DFT results

Crystal, Case, Functional, Remark, Result
gaseous PdF3, name: palladium trifluoride, ωB97X-D3(BJ), -, minimum center–ligand bond length r(Pd–F) 1.831 Å; maximum centre-to-ligand Pd–F distance 1.858 Å; minimum F-Pd-F angle 95 degrees; largest angle subtended at Pd by two F atoms 166 degrees
"(0001)-oriented AlN with three-quarters of a monolayer of fluorine atoms, referenced to the topmost aluminum layer", "C atom (in C2H6Al; bonded to 3 H and Al) of reacted AlMe2Cl (split into C2H6Al (on Al and F) and Cl (on Al)), coverage 1.00 per nm²", r²SCAN on r²SCAN+rVV10 geometries, the slab has an unscreened polarization field; other products may be lower, "Q_Bader of C (ground state) -0.82 e; QTAIM charge of C in the presence of the core hole, including the hole's charge -1.42 e; extra electrons in the adsorbate's Bader volumes with the core hole relative to the ground state (overestimate of charge transfer) 0.11"
Cl-terminated (-111) surface of monoclinic HfO2 with 9.2 Cl atoms per nm², "reaction Hf(NMe2)* + Cl* + HNMe2(g) → Hf(NMe2)2* + HCl(g) at a top Hf atom (originally bonded to 4 O and 3 Cl), 1.31 nm² cell", ωB97M-V//r²SCAN+rVV10, not checked against measurements; includes the strain of a crowded layer; may include a rearrangement of the surface, ΔE_rxn for the ligand-uptake step 0.82 eV
Si (Fd-3m) with Al on 0.463% of the Si sites (2.3×10²⁰ cm⁻³), "periodic array of neutral dopants, at the undoped r2SCAN lattice, no spin-orbit coupling", LAK on r²SCAN geometries, the same calculation in HSE06 missed its lab check, computed dopant-induced band-gap change ΔEg between host-derived band edges -0.039 eV